Calculated properties

(1 0 1) Ta3B2 surface in P4/mbm, tetragonal, d_slab = 4.3 Å / r2SCAN / calculated energy band gap: 0.0 eV
PtS2 in Pbca, orthorhombic, atomically thin sheet, 3L / sX-LDA / valence band maximum below the vacuum level: 6.1 eV
(0 1 0) Sc2SbBi surface in Pbcm, orthorhombic, d_slab = 10.8 Å / N12 / WF: 4.2 eV
BaLaAgS3 in P2_1/m, monoclinic / r2SCAN / mean atomic volume: 26 Å^3/atom
Nb4Co3Rh in Fmm2, orthorhombic / PBEsol / density of states N(E) averaged over approximately EF ± 0.4 eV: 1.092 states/eV per atom / highest Γ-point phonon frequency of the simulation cell: 264.7 cm-1
(0 0 1) CrAsTe surface in P2_13, cubic, d_slab = 12.5 Å / HSE06 / valence band maximum below the vacuum level: 5.3 eV
Au7CuIn2Sb2 in C2/m, monoclinic, neutral antisite Au on the In sublattice (Au_In), 24-atom supercell / PBEsol / average outward displacement of the defect's nearest neighbors: -0.002 Å / largest host-atom relaxation distance: 0.063 Å
Ca5As4P4 in C2/m / PET-OMAD-S (machine-learned potential) / mean atomic volume: 23 Å^3/atom
Zr2Co12P7 in P-6, hexagonal / PBEsol+DMFT / max. long-lived d moment (PM state): 0.447 Bohr magnetons / largest unscreened (instantaneous) d-shell local moment: 1.449 Bohr magnetons
anti-bixbyite Mg3N2, Mn replacing Mg (Mn_Mg), 1-in-24 replacement / PBEsol / total spin moment per cell: 5 Bohr magnetons / maximum local spin moment: 3.721 Bohr magnetons
(0 0 1) Mg2Y surface in I4_1/amd, tetragonal, d_slab = 20.6 Å / HSE06 / calculated energy band gap: 0.0 eV
Hf2TiSnS8 in C2/m, monoclinic, atomically thin sheet, 2L / r2SCAN+D3(BJ) / CBM depth below vacuum: 5.8 eV